grossite CA2 by r²SCAN → Debye sound velocity 4.55 km s⁻¹, fastest elastic wave speed in any crystal direction 8.91 km s⁻¹, minimum sound velocity over all directions 3.19 km s⁻¹, polycrystalline specific acoustic impedance ρv_L 23.4 MRayl, amorphous limit of the lattice thermal conductivity at room temperature from the Cahill model 1.29 W m⁻¹ K⁻¹
Mn3GeO8 [Cmmm] by r²SCAN → Debye sound velocity 5.35 km s⁻¹, fastest elastic wave speed in any crystal direction 10.04 km s⁻¹, minimum sound velocity over all directions 2.73 km s⁻¹, polycrystalline specific acoustic impedance ρv_L 48.6 MRayl, amorphous limit of the lattice thermal conductivity at room temperature from the Cahill model 1.62 W m⁻¹ K⁻¹
Al4GeO8 [P-4m2] by r²SCAN → Debye sound velocity 6.13 km s⁻¹, fastest elastic wave speed in any crystal direction 9.73 km s⁻¹, minimum sound velocity over all directions 5.36 km s⁻¹, polycrystalline specific acoustic impedance ρv_L 40.3 MRayl, amorphous limit of the lattice thermal conductivity at room temperature from the Cahill model 1.69 W m⁻¹ K⁻¹
TaC [P63/mmc] by r²SCAN → Debye sound velocity 4.34 km s⁻¹, fastest elastic wave speed in any crystal direction 6.66 km s⁻¹, minimum sound velocity over all directions 3.83 km s⁻¹, polycrystalline specific acoustic impedance ρv_L 95.8 MRayl, amorphous limit of the lattice thermal conductivity at room temperature from the Cahill model 1.31 W m⁻¹ K⁻¹
Cs5NiO6 [P1] by r2SCAN+U → Debye sound velocity 1.53 km s⁻¹, fastest elastic wave speed in any crystal direction 3.63 km s⁻¹, minimum sound velocity over all directions 0.87 km s⁻¹, polycrystalline specific acoustic impedance ρv_L 13.3 MRayl, amorphous limit of the lattice thermal conductivity at room temperature from the Cahill model 0.37 W m⁻¹ K⁻¹
Co4W2Ti2CaNaGeAs5 [Pm] by r²SCAN → Debye sound velocity 3.14 km s⁻¹, fastest elastic wave speed in any crystal direction 5.56 km s⁻¹, minimum sound velocity over all directions 2.54 km s⁻¹, polycrystalline specific acoustic impedance ρv_L 36.7 MRayl, amorphous limit of the lattice thermal conductivity at room temperature from the Cahill model 0.81 W m⁻¹ K⁻¹
Pt2Pd3K4Cs6C10 [Cm] by r²SCAN → Debye sound velocity 1.52 km s⁻¹, fastest elastic wave speed in any crystal direction 7.41 km s⁻¹, minimum sound velocity over all directions 0.87 km s⁻¹, polycrystalline specific acoustic impedance ρv_L 15.1 MRayl, amorphous limit of the lattice thermal conductivity at room temperature from the Cahill model 0.42 W m⁻¹ K⁻¹
YGe2Si6O [R-3m] by r²SCAN → Debye sound velocity 4.78 km s⁻¹, fastest elastic wave speed in any crystal direction 7.56 km s⁻¹, minimum sound velocity over all directions 3.84 km s⁻¹, polycrystalline specific acoustic impedance ρv_L 25.5 MRayl, amorphous limit of the lattice thermal conductivity at room temperature from the Cahill model 1.02 W m⁻¹ K⁻¹
Cd2PI [I-42d] by r²SCAN → Debye sound velocity 1.71 km s⁻¹, fastest elastic wave speed in any crystal direction 3.39 km s⁻¹, minimum sound velocity over all directions 1.18 km s⁻¹, polycrystalline specific acoustic impedance ρv_L 15.8 MRayl, amorphous limit of the lattice thermal conductivity at room temperature from the Cahill model 0.34 W m⁻¹ K⁻¹
SnGeSi4 [P-3m1] by r²SCAN → Debye sound velocity 4.25 km s⁻¹, fastest elastic wave speed in any crystal direction 6.85 km s⁻¹, minimum sound velocity over all directions 3.36 km s⁻¹, polycrystalline specific acoustic impedance ρv_L 23.6 MRayl, amorphous limit of the lattice thermal conductivity at room temperature from the Cahill model 0.86 W m⁻¹ K⁻¹
VCuK2Se2S2 [Fdd2] by r²SCAN → Debye sound velocity 1.99 km s⁻¹, fastest elastic wave speed in any crystal direction 4.88 km s⁻¹, minimum sound velocity over all directions 1.41 km s⁻¹, polycrystalline specific acoustic impedance ρv_L 11.0 MRayl, amorphous limit of the lattice thermal conductivity at room temperature from the Cahill model 0.43 W m⁻¹ K⁻¹
wurtzite magnesium sulphide by r2SCAN+rVV10 → Debye sound velocity 3.52 km s⁻¹, fastest elastic wave speed in any crystal direction 6.62 km s⁻¹, minimum sound velocity over all directions 3.06 km s⁻¹, polycrystalline specific acoustic impedance ρv_L 13.5 MRayl, amorphous limit of the lattice thermal conductivity at room temperature from the Cahill model 0.79 W m⁻¹ K⁻¹